Simulation summary

The reaction [C4H9S]* + Hf(NMe2)4 → NMe2* + [C4H9S]Hf(NMe2)3 (Hf(NMe2)4 = tetrakis(dimethylamido)hafnium) at a full inhibitor layer of butanethiol (bound by BuSH + OH* → C4H9S* + H2O; 5.5 per nm²) on hydroxylated wurtzite ZnO(0001), with 5.6 bridging OH per nm² (1.44 nm² cell, gas at 10 Pa) was studied in transition-state theory on rev-vdW-DF2//r2SCAN+rVV10 (remark: not checked against measurements; from a constrained structure, not a true saddle; the polar slab has an unscreened field; with estimated vibrations), where its Arrhenius activation energy at 250 °C, relative to the adsorbed state equals 7.30 eV, its lg(k/s⁻¹) for the reaction starting from the adsorbed state, 250 °C equals -62.7 and its log10 of the reaction probability per impingement at T = 250 °C equals -78.2. Within transition-state theory on rev-vdW-DF2//r2SCAN+rVV10, the reaction MoH(MeCp)(CO)(NO)* + H2 → MoH2(CO)(NO)* + MeCpH on Si(100)-(2×1), with one H on each dimer atom, carrying the product of Mo(MeCp)(CO)2(NO) → Mo(MeCp)(CO)(NO)* + CO (1.18 nm² periodic slab, gas held at 10 Pa) (remark: not checked against measurements; a lower path may exist) is found to have an Arrhenius activation energy at 250 °C, relative to the adsorbed state of 1.41 eV, a lg(k/s⁻¹) for the reaction starting from the adsorbed state, 250 °C of -4.5 and a log10 of forward reaction events per site per second at 250 °C, disregarding the reverse reaction of -11.3. Within transition-state theory on r2SCAN+rVV10, the reaction [C4H9S]* + Si(NCO)4 → NCO* + [C4H9S]Si(NCO)3 at a full inhibitor layer of butanethiol (bound by BuSH → C4H9S* + ½ H2; 6.1 per nm²), less one molecule per cell, on clean Cu(111) surface (1.48 nm² periodic slab, gas held at 10 Pa) (remark: not checked against measurements; with estimated vibrations) is found to have an Arrhenius activation energy at 250 °C, relative to the adsorbed state of 2.03 eV, a log₁₀ of the Arrhenius prefactor for the surface reaction starting from the adsorbed state, in s⁻¹, at 250 °C of 11.8, a lg(k/s⁻¹) for the reaction starting from the adsorbed state, 250 °C of -7.8, a base-10 logarithm of the reverse rate coefficient in s⁻¹ at 250 °C of 1.2, an E_a for desorption of the gaseous product (Arrhenius, 250 °C) of 0.80 eV and a log10 A (s⁻¹) for desorption of the gaseous product at 250 °C of 20.0. The reaction [C8H17S]* + Ru(tmm)(CO)3 → [C8H17S]Ru(tmm)(CO)2* + CO (Ru(tmm)(CO)3 = tricarbonyl(trimethylenemethane)ruthenium) at a full inhibitor layer of 1-octanethiol (bound by OctSH → C8H17S* + ½ H2; 5.6 per nm²), less one molecule per cell, on clean TiN(100) (1.78 nm² periodic slab, gas held at 10 Pa) was studied in transition-state theory on rev-vdW-DF2//r2SCAN+rVV10 (remark: not checked against measurements; from a constrained structure, not a true saddle; its electronic state is in doubt; the reference layer relaxed to a lower form; with estimated vibrations), where its Arrhenius activation energy at 250 °C, relative to the adsorbed state equals 3.41 eV and its lg(k/s⁻¹) for the reaction starting from the adsorbed state, 250 °C equals -21.6. The reaction [C6H6O3P]* + Ru(tmm)(CO)3 → [C6H6O3P]Ru(tmm)(CO)2* + CO (Ru(tmm)(CO)3 = tricarbonyl(trimethylenemethane)ruthenium) at a full inhibitor layer of phenylphosphonic acid (bound by PhPO3H2 + OH* → PC6H6O3* + H2O; 3.4 per nm²), less one molecule per cell, on a-SiO2 slab with 4.1 surface OH per nm² (1.45 nm² periodic slab, gas held at 10 Pa) was studied in transition-state theory on HSE06-D3(BJ)//r2SCAN+rVV10 (remark: not checked against measurements; an unconfirmed saddle; one patch of a glass that a learned potential made; the slab has a lower form; with estimated vibrations), where its Arrhenius activation energy at 250 °C, relative to the adsorbed state equals 1.79 eV, its lg(k/s⁻¹) for the reaction starting from the adsorbed state, 250 °C equals -4.1, its base-10 logarithm of the reverse rate coefficient in s⁻¹ at 250 °C equals 8.1 and its log10 of the reaction probability per impingement at T = 250 °C equals -14.4. Within transition-state theory on rev-vdW-DF2//r2SCAN+rVV10, the reaction Si(OH)(OtBu)3 → C12H27O4Si* + H* (by O-H scission; Si(OH)(OtBu)3 = tris(tert-butoxy)(hydroxy)silane) at a full inhibitor layer of aniline (bound by aniline → C6H6N* + ½ H2; 1.9 per nm²) on clean Ru(0001) surface (1.57 nm² periodic slab, gas held at 10 Pa) (remark: not checked against measurements; with estimated vibrations) is found to have an Arrhenius activation energy at 250 °C, relative to the adsorbed state of 0.64 eV, a lg(k/s⁻¹) for the reaction starting from the adsorbed state, 250 °C of 7.3, a base-10 logarithm of the reverse rate coefficient in s⁻¹ at 250 °C of 7.6 and a log10 of the reaction probability per impingement at T = 250 °C of -0.4. The reaction Ru(tmm)(CO)3 → Ru(tmm)(CO)2* + CO (Ru(tmm)(CO)3 = tricarbonyl(trimethylenemethane)ruthenium) on β-Si3N4(0001) with 6.0 Si-H and 6.0 NH per nm² (1.50 nm² cell, gas at 10 Pa) was studied in transition-state theory on optB88-vdW//r2SCAN+rVV10 (remark: r2SCAN+rVV10 missed its lab check on sticking probabilities; from a constrained structure, not a true saddle; with estimated vibrations), where its Arrhenius activation energy at 250 °C, relative to the adsorbed state equals 1.59 eV, its lg(k/s⁻¹) for the reaction starting from the adsorbed state, 250 °C equals -4.0 and its log10 of the reaction probability per impingement at T = 250 °C equals -15.8. Within transition-state theory on rev-vdW-DF2//r2SCAN+rVV10, the reaction O-H* + MoO2Cl2 → O-MoO2Cl* + HCl at a full inhibitor layer of trimethoxy(propyl)silane (bound by Si(nPr)(OMe)3 + H* → SiC5H13O2* + CH4O; 2.0 per nm²) on native oxide of tungsten, modeled as amorphous WO3 with 4.1 OH per nm² (1.46 nm² periodic slab, gas held at 10 Pa) (remark: not checked against measurements; from a constrained structure, not a true saddle; one patch of a glass that a learned potential made; with estimated vibrations) is found to have an Arrhenius activation energy at 400 °C, relative to the adsorbed state of 1.22 eV, a lg(k/s⁻¹) for the reaction starting from the adsorbed state, 400 °C of 4.1 and a log10 of the reaction probability per impingement at T = 400 °C of -10.0. The reaction C5H7O2* + H2O → Hacac + OH* at a full inhibitor layer of acetylacetone (enol) (bound by Hacac → C5H7O2* + ½ H2; 2.7 per nm²) on clean Co(0001) surface (1.47 nm² periodic slab, gas held at 10 Pa) was studied in transition-state theory on rev-vdW-DF2//r2SCAN+rVV10 (remark: r2SCAN+rVV10 missed its lab check on layers' densities and losses; a higher saddle may lie on the way), where its Arrhenius activation energy at 250 °C, relative to the adsorbed state equals 0.64 eV, its lg(k/s⁻¹) for the reaction starting from the adsorbed state, 250 °C equals 4.6, its base-10 logarithm of the reverse rate coefficient in s⁻¹ at 250 °C equals 12.8 and its log10 of the reaction probability per impingement at T = 250 °C equals -7.9. Within transition-state theory on rev-vdW-DF2//r2SCAN+rVV10, the reaction Hf(NMe2)4 → C8H23HfN4* + H* (by C-H scission, on the surface's metal atoms; Hf(NMe2)4 = tetrakis(dimethylamido)hafnium) at a full inhibitor layer of (dimethylamino)trimethylsilane (bound by SiMe3(NMe2) → SiC5H14N* + ½ H2; 1.9 per nm²), less one molecule per cell, on bare cubic TaN(100), distorted (1.54 nm² cell, gas at 10 Pa) (remark: not checked against measurements; its electronic state is in doubt; the ideal slab's distortion is peculiar to this cell; with estimated vibrations) is found to have an Arrhenius activation energy at 250 °C, relative to the adsorbed state of 1.20 eV, a lg(k/s⁻¹) for the reaction starting from the adsorbed state, 250 °C of 1.5 and a log10 of the reaction probability per impingement at T = 250 °C of -14.0. The reaction [C4H7O]* + MoO2Cl2 → Cl* + [C4H7O]MoO2Cl* at a full inhibitor layer of butanal (bound by butanal → C4H7O* + ½ H2; 5.4 per nm²), less one molecule per cell, on bare Pt(111) (1.67 nm² cell, gas at 10 Pa) was studied in transition-state theory on optB88-vdW//r2SCAN+rVV10 (remark: not checked against measurements; from a constrained structure, not a true saddle; the reference layer relaxed to a lower form; the top may be a constrained point on the way into the layer; with estimated vibrations), where its Arrhenius activation energy at 400 °C, relative to the adsorbed state equals 0.52 eV, its lg(k/s⁻¹) for the reaction starting from the adsorbed state, 400 °C equals 9.3 and its log10 of forward reaction events per site per second at 400 °C, disregarding the reverse reaction equals -1.6. The reaction Ru(tmm)(CO)3 → C7H5O3Ru* + H* (by C-H scission, and then H2O leaves to the gas; Ru(tmm)(CO)3 = tricarbonyl(trimethylenemethane)ruthenium) at a full inhibitor layer of aniline (bound by aniline + OH* → C6H6N* + H2O; 3.6 per nm²) on OH-covered wurtzite CoO(0001) (5.7 bridging OH/nm²) as a model for the native oxide on Co (1.40 nm² periodic slab, gas held at 10 Pa) was studied in transition-state theory on rev-vdW-DF2//r2SCAN+rVV10 (remark: not checked against measurements; an upper limit; from a constrained structure, not a true saddle; this method nearly closes the oxide's gap; with estimated vibrations), where its Arrhenius activation energy at 250 °C, relative to the adsorbed state equals 1.75 eV, its lg(k/s⁻¹) for the reaction starting from the adsorbed state, 250 °C equals -4.0 and its log10 of the reaction probability per impingement at T = 250 °C equals -17.2. Within transition-state theory on r2SCAN+rVV10, the reaction Ru(EtCp)(dmpd) → RuC14H20* (in which its Ru-C bond parts; Ru(EtCp)(dmpd) = (2,4-dimethylpentadienyl)(ethylcyclopentadienyl)ruthenium) on amorphous MoO3 surface bearing 4.1 OH groups per square nanometer, a model of the native oxide on Mo metal (1.46 nm² periodic slab, gas held at 10 Pa) (remark: this method missed its lab check on sticking probabilities; a spin crossing wasn't calculated; an approximate top, which may be no true saddle; an electron probably moves on adsorption; its electronic state is in doubt; one patch of a glass that a learned potential made; the adsorbed molecule is an ion; the path was followed in a higher electronic state; with estimated vibrations) is found to have an Arrhenius activation energy at 250 °C, relative to the adsorbed state of 0.82 eV, a log₁₀ of the Arrhenius prefactor for the surface reaction starting from the adsorbed state, in s⁻¹, at 250 °C of 12.3, a lg(k/s⁻¹) for the reaction starting from the adsorbed state, 250 °C of 4.4 and a log10 of forward reaction events per site per second at 250 °C, disregarding the reverse reaction of 3.9. The reaction [C6H5N]H* + Hf(NMe2)4 → [C6H5N]Hf(NMe2)3* + HNMe2 (Hf(NMe2)4 = tetrakis(dimethylamido)hafnium) at a full inhibitor layer of aniline (bound by aniline → C6H6N* + ½ H2; 3.4 per nm²) on bare WC(0001), W-terminated (0.88 nm² periodic slab, gas held at 10 Pa) was studied in transition-state theory on rev-vdW-DF2//r2SCAN+rVV10 (remark: not checked against measurements; crowded by its periodic images; the layer has a lower form; with estimated vibrations), where its Arrhenius activation energy at 250 °C, relative to the adsorbed state equals 0.17 eV and its lg(k/s⁻¹) for the reaction starting from the adsorbed state, 250 °C equals 6.7. The reaction MoH2(C5H5)* + H2 → MoH3* + CpH on hydroxylated monoclinic ZrO2(-111), with 4.5 bridging OH per nm², carrying the product of O-H* + MoCp2H2 → O-MoH2(C5H5)* + CpH (1.33 nm² periodic slab, gas held at 10 Pa) was studied in transition-state theory on optB88-vdW//r2SCAN+rVV10 (remark: not checked against measurements; the saddle covers only part of the step), where its Arrhenius activation energy at 250 °C, relative to the adsorbed state equals 0.61 eV, its lg(k/s⁻¹) for the reaction starting from the adsorbed state, 250 °C equals 4.5, its base-10 logarithm of the reverse rate coefficient in s⁻¹ at 250 °C equals 10.0 and its log10 of the reaction probability per impingement at T = 250 °C equals -14.0. The reaction O-H* + MoO2(acac)2 → O-MoO2(acac)* + Hacac (MoO2(acac)2 = bis(acetylacetonato)dioxomolybdenum) at a full inhibitor layer of acetic acid (bound by AcOH + OH* → C2H3O2* + H2O; 5.4 per nm²) on a-Al2O3 slab with 7.2 surface OH per nm² (1.11 nm² periodic slab, gas held at 10 Pa) was studied in transition-state theory on ωB97M-V//r2SCAN+rVV10 (remark: not checked against measurements; crowded by its periodic images; one patch of a glass that a learned potential made; the inhibitors move aside, over an unknown barrier; the reference layer relaxed to a lower form; the slab has a lower form; with estimated vibrations), where its Arrhenius activation energy at 250 °C, relative to the adsorbed state equals 2.71 eV and its lg(k/s⁻¹) for the reaction starting from the adsorbed state, 250 °C equals -16.0. Within transition-state theory on optB88-vdW//r2SCAN+rVV10, the reaction [C2H5O]* + Ru(tmm)(CO)3 → [C2H5O]Ru(tmm)(CO)2* + CO (Ru(tmm)(CO)3 = tricarbonyl(trimethylenemethane)ruthenium) at a full inhibitor layer of ethanol (bound by EtOH → C2H5O* + ½ H2; 5.9 per nm²), less one molecule per cell, on clean Mo(110) surface (1.54 nm² periodic slab, gas held at 10 Pa) (remark: not checked against measurements; a lower path may exist; from a constrained structure, not a true saddle; the reference layer relaxed to a lower form; the top may be a constrained point on the way into the layer; with estimated vibrations) is found to have an Arrhenius activation energy at 250 °C, relative to the adsorbed state of 0.96 eV, a lg(k/s⁻¹) for the reaction starting from the adsorbed state, 250 °C of 4.2 and a log10 of the reaction probability per impingement at T = 250 °C of -10.2. Within transition-state theory on r2SCAN+rVV10, the reaction HfCp(NMe2)3 → C11H22HfN3* + H* (by C-H scission; HfCp(NMe2)3 = (cyclopentadienyl)tris(dimethylamido)hafnium) on clean Ir(111) surface (1.02 nm² periodic slab, gas held at 10 Pa) (remark: this method missed its lab check on sticking probabilities; crowded by its periodic images; the adsorbed molecule has a nearly broken bond) is found to have an Arrhenius activation energy at 250 °C, relative to the adsorbed state of 0.93 eV, a log₁₀ of the Arrhenius prefactor for the surface reaction starting from the adsorbed state, in s⁻¹, at 250 °C of 13.4 and a lg(k/s⁻¹) for the reaction starting from the adsorbed state, 250 °C of 4.4. Within transition-state theory on rev-vdW-DF2//r2SCAN+rVV10, the reaction Mo(PhEt)(PhEt·H)* + H2 → MoH(PhEt)* + PhEt·H2 on amorphous TiO2 with 4.1 OH per nm², carrying the product of O-H* + Mo(PhEt)2 → O-Mo(PhEt)(PhEt·H)* (1.46 nm² cell, gas at 10 Pa) (remark: not checked against measurements; a lower path may exist; one patch of a glass that a learned potential made; other bonds change too; the precursor's own reaction is doubtful) is found to have an Arrhenius activation energy at 250 °C, relative to the adsorbed state of 0.82 eV, a lg(k/s⁻¹) for the reaction starting from the adsorbed state, 250 °C of 2.9 and a log10 of the reaction probability per impingement at T = 250 °C of -10.1. The reaction Ru(chd)(CO)2* + H2 → Ru(chd)(CO)2(H2) (which leaves the surface) on AlN(0001), with NH2 on three in four of the top Al atoms and NH3 on the rest, carrying the product of Ru(chd)(CO)3 → Ru(chd)(CO)2* + CO (1.00 nm² periodic slab, gas held at 10 Pa) was studied in transition-state theory on r2SCAN+rVV10 (remark: not checked against measurements; a barrierless path may exist; the polar slab has an unscreened field; the surface rearranged as it relaxed), where its Arrhenius activation energy at 250 °C, relative to the adsorbed state equals 0.51 eV, its log₁₀ of the Arrhenius prefactor for the surface reaction starting from the adsorbed state, in s⁻¹, at 250 °C equals 15.4, its lg(k/s⁻¹) for the reaction starting from the adsorbed state, 250 °C equals 10.5, its base-10 logarithm of the reverse rate coefficient in s⁻¹ at 250 °C equals 11.5 and its log10 of the reaction probability per impingement at T = 250 °C equals -2.3. Within transition-state theory on r2SCAN+rVV10, the reaction MoCl5 → MoCl4* + Cl* at a full inhibitor layer of 3-hexyne (bound by hexyne → C6H10*; 0.6 per nm²) on Ru(0001) surface covered by disordered RuO2 with 3.8 OH/nm² (Ru native-oxide model) (1.57 nm² periodic slab, gas held at 10 Pa) (remark: not checked against measurements; from a constrained structure, not a true saddle; its electronic state is in doubt; one patch of a glass that a learned potential made; with estimated vibrations) is found to have an Arrhenius activation energy at 400 °C, relative to the adsorbed state of 0.31 eV, a log₁₀ of the Arrhenius prefactor for the surface reaction starting from the adsorbed state, in s⁻¹, at 400 °C of 13.2, a lg(k/s⁻¹) for the reaction starting from the adsorbed state, 400 °C of 10.9 and a log10 of forward reaction events per site per second at 400 °C, disregarding the reverse reaction of 4.1. Within transition-state theory on ωB97M-V//r2SCAN+rVV10, the reaction O-H* + GeCl4 → O-GeCl3* + HCl on a-HfO2 slab with 6.7 surface OH per nm² (1.19 nm² periodic slab, gas held at 10 Pa) (remark: r2SCAN+rVV10 missed its lab check on sticking probabilities; a higher saddle may lie on the way; one patch of a glass that a learned potential made; the saddle may be that of another motion) is found to have an Arrhenius activation energy at 250 °C, relative to the adsorbed state of 0.49 eV, a lg(k/s⁻¹) for the reaction starting from the adsorbed state, 250 °C of 9.8 and a log10 of the reaction probability per impingement at T = 250 °C of 0.0. Within transition-state theory on ωB97M-V//r2SCAN+rVV10, the reaction Mo(CO)6 → Mo(CO)5* + CO on GaN(0001) with three OH and one H2O per four surface Ga atoms (1.05 nm² periodic slab, gas held at 10 Pa) (remark: r2SCAN+rVV10 missed its lab check on sticking probabilities; the polar slab has an unscreened field; the slab has a lower form) is found to have an Arrhenius activation energy at 250 °C, relative to the adsorbed state of 1.31 eV, a lg(k/s⁻¹) for the reaction starting from the adsorbed state, 250 °C of 0.1, a base-10 logarithm of the reverse rate coefficient in s⁻¹ at 250 °C of 5.0 and a log10 of the reaction probability per impingement at T = 250 °C of -13.5. Within transition-state theory on optB88-vdW//r2SCAN+rVV10, the reaction MoCl5 → MoCl4* + Cl* at a full inhibitor layer of aniline (bound by aniline → C6H6N* + ½ H2; 2.7 per nm²) on clean W(110) surface (1.48 nm² periodic slab, gas held at 10 Pa) (remark: not checked against measurements; from a constrained structure, not a true saddle; the inhibitors move aside, over an unknown barrier; with estimated vibrations) is found to have an Arrhenius activation energy at 400 °C, relative to the adsorbed state of 0.19 eV, a lg(k/s⁻¹) for the reaction starting from the adsorbed state, 400 °C of 11.8 and a log10 of forward reaction events per site per second at 400 °C, disregarding the reverse reaction of 4.1. Within transition-state theory on optB88-vdW//r2SCAN+rVV10, the reaction HfCl4 → HfCl3* + Cl* at a full inhibitor layer of (dimethylamino)trimethylsilane (bound by SiMe3(NMe2) → SiC5H14N* + ½ H2; 2.0 per nm²), less one molecule per cell, on clean Rh(111) surface (0.99 nm² periodic slab, gas held at 10 Pa) (remark: not checked against measurements; its electronic state is in doubt; r2SCAN+rVV10's magnetism here may be an artefact; with estimated vibrations) is found to have an Arrhenius activation energy at 250 °C, relative to the adsorbed state of 0.27 eV, a lg(k/s⁻¹) for the reaction starting from the adsorbed state, 250 °C of 10.5, a base-10 logarithm of the reverse rate coefficient in s⁻¹ at 250 °C of 6.4 and a log10 of forward reaction events per site per second at 250 °C, disregarding the reverse reaction of 4.1. The reaction Mo(CO)6 → Mo(CO)5* + CO on Ge(100)-(2×1):H with one H per dimer atom (1.28 nm² periodic slab, gas held at 10 Pa) was studied in transition-state theory on rev-vdW-DF2//r2SCAN+rVV10 (remark: this method missed its lab check on sticking probabilities), where its Arrhenius activation energy at 250 °C, relative to the adsorbed state equals 1.33 eV, its lg(k/s⁻¹) for the reaction starting from the adsorbed state, 250 °C equals 0.9, its base-10 logarithm of the reverse rate coefficient in s⁻¹ at 250 °C equals 6.9 and its log10 of the reaction probability per impingement at T = 250 °C equals -13.4. Within transition-state theory on rev-vdW-DF2//r2SCAN+rVV10, the reaction Ru(tmm)(CO)3 → C7H5O3Ru* + H* (by C-H scission, on the surface's metal atoms; Ru(tmm)(CO)3 = tricarbonyl(trimethylenemethane)ruthenium) on β-Mo2N-type W2N(001), tetragonal, bare (1.46 nm² periodic slab, gas held at 10 Pa) (remark: this method missed its lab check on sticking probabilities; its electronic state is in doubt; the adsorbed molecule has a nearly broken bond; the slab has a lower form) is found to have an Arrhenius activation energy at 250 °C, relative to the adsorbed state of 0.49 eV and a lg(k/s⁻¹) for the reaction starting from the adsorbed state, 250 °C of 8.3. The reaction MoO2Cl2 → MoOCl2* + O* at a full inhibitor layer of aniline (bound by aniline → C6H6N* + H*; 2.7 per nm²), less one molecule per cell, on bare (010) surface plane of NiSi (Pnma indexing, shortest cell edge along b) (1.13 nm² periodic slab, gas held at 10 Pa) was studied in transition-state theory on optB88-vdW//r2SCAN+rVV10 (remark: not checked against measurements; the slab has a lower form; with estimated vibrations), where its Arrhenius activation energy at 400 °C, relative to the adsorbed state equals 0.67 eV, its lg(k/s⁻¹) for the reaction starting from the adsorbed state, 400 °C equals 8.2, its base-10 logarithm of the reverse rate coefficient in s⁻¹ at 400 °C equals 11.6 and its log10 of forward reaction events per site per second at 400 °C, disregarding the reverse reaction equals 4.2. Within transition-state theory on r2SCAN+rVV10, the reaction O-H* + Ru(EtCp)2 → O-Ru(EtCp)* + EtCpH (Ru(EtCp)2 = bis(ethylcyclopentadienyl)ruthenium) at a full inhibitor layer of (dimethylamino)trimethylsilane (bound by SiMe3(NMe2) + H* → SiC3H9* + C2H7N; 3.3 per nm²), less one molecule per cell, on Si-OH/Ge-H-terminated Si0.5Ge0.5(100), every dimer having OH on its Si and H on its Ge, on alternate sides of the row (1.22 nm² periodic slab, gas held at 10 Pa) (remark: not checked against measurements; one random arrangement of the alloy; with estimated vibrations) is found to have an Arrhenius activation energy at 250 °C, relative to the adsorbed state of 2.27 eV, a log₁₀ of the Arrhenius prefactor for the surface reaction starting from the adsorbed state, in s⁻¹, at 250 °C of 12.3, a lg(k/s⁻¹) for the reaction starting from the adsorbed state, 250 °C of -9.5, a base-10 logarithm of the reverse rate coefficient in s⁻¹ at 250 °C of 12.3 and a log10 of the reaction probability per impingement at T = 250 °C of -19.9.